DFT results

DFT-PBEsol run on Li14P2N6O3 (P-3), biaxially strained by +2.4% in the (0001) plane, cell otherwise fixed (remark: doubtful) finished: hole effective mass (harmonic mean over directions) = 2.592 mₑ